According to GGA-PBE, Be10HfZr (P6/mmm) has a density of states within about 0.4 eV of the Fermi energy of 0.237 states/eV per atom, an isotropic shear modulus μ (Hill approximation) of 117.9 GPa, a polycrystalline Young's modulus (Hill) of 271.0 GPa, a second-order elastic constant C11 of 256.8 GPa, a second-order elastic constant C12 of 83.26 GPa and a second-order elastic constant C13 of 50.90 GPa.
According to LDA, the Mn-Fe-Ni compound MnFeNi6 (Fm-3m, cubic) has a density of states within about 0.4 eV of the Fermi energy of 0.833 states/eV per atom, a spin polarisation in the vicinity of the Fermi level of -26.53 % and a largest local spin magnetic moment μ_spin of 3.333 μ_B.
According to LDA, Se substituting for P (next to 6 Al) in ScAl2P3 (P-6m2) (1 in 12) (remark: doubtful: the average over energy may be far from the value at the Fermi level itself, and can even change the other way) has a density of states within about 0.4 eV of the Fermi energy of 0.227 states/eV per atom.
At the r²SCAN level, a zirconium substitutional on titanium (ZrTi) (site 2 of 2) in titanium cobalt indium nitride (Ti5CoIn2N2) (I4/mmm, tetragonal) (20% Zr) (remark: not the ground state) shows a density of states within about 0.4 eV of the Fermi energy of 0.690 states/eV per atom, a spin polarisation in the vicinity of the Fermi level of -16.97 %, a total spin moment m_s of the cell of 2.81 μ_B and a largest local spin magnetic moment μ_spin of 1.389 μ_B.
According to MS2, gold beryllium antimonide (AuBeSb) (Cmc2_1, orthorhombic) has a density of states within about 0.4 eV of the Fermi energy of 0.161 states/eV per atom.
At the rVV10 level, a copper substitutional on nickel (CuNi) in C15 Ni2Sc (1 in 16) shows a density of states within about 0.4 eV of the Fermi energy of 0.782 states/eV per atom.
At the LDA (VWN) level, an antimony substitutional on tellurium (SbTe) in platinum telluride (PtTe) (R-3m, rhombohedral) (25% Sb) shows a density of states within about 0.4 eV of the Fermi energy of 0.490 states/eV per atom.
According to GGA-PBEsol, fcc Ag has a density of states within about 0.4 eV of the Fermi energy of 0.303 states/eV per atom.
According to PBE+D3(BJ), hafnium telluride (HfTe2) (P-3m1, trigonal) has a density of states within about 0.4 eV of the Fermi energy of 0.281 states/eV per atom.
According to GGA-PBEsol, yttrium aluminum silicide (YAlSi) (Cmcm, orthorhombic) has a density of states within about 0.4 eV of the Fermi energy of 0.302 states/eV per atom.
At the vdW-DF level, titanium vanadium molybdenum sulfide (TiVMo2S8) (P-1, triclinic) shows a density of states within about 0.4 eV of the Fermi energy of 0.637 states/eV per atom, a spin polarisation in the vicinity of the Fermi level of 7.32 % and a largest local spin magnetic moment μ_spin of 1.021 μ_B.
At the GGA-PBE level, the Li-Pt-Zn-Ga compound Li4Pt4ZnGa7 (Amm2, orthorhombic) (middle pair) (remark: doubtful) shows a density of states within about 0.4 eV of the Fermi energy of 0.247 states/eV per atom.
At the revTPSS level, As2BGa (P3m1, trigonal) shows a density of states within about 0.4 eV of the Fermi energy of 0.070 states/eV per atom.
At the r²SCAN level, BGeRu4 (P4mm, tetragonal) shows a density of states within about 0.4 eV of the Fermi energy of 0.779 states/eV per atom.
According to LDA, an antimony substitutional on selenium (SbSe) in SSeTi (P-6m2, hexagonal) (1 in 8) (remark: doubtful) has a density of states within about 0.4 eV of the Fermi energy of 0.558 states/eV per atom.
At the GGA-PBE level, a neutral vacancy on the sodium sublattice (VNa) in Na-Ag compound NaAg2 (Fd-3m, cubic) (24-atom cell) shows a density of states within about 0.4 eV of the Fermi energy of 0.288 states/eV per atom.